Simulation summary

Co2 Nb3 Ni1 Si3 (space group Pnma) / r2SCAN (remark: the magnetic order is undecided) / net magnetic moment μ 0.06 Bohr magnetons per atom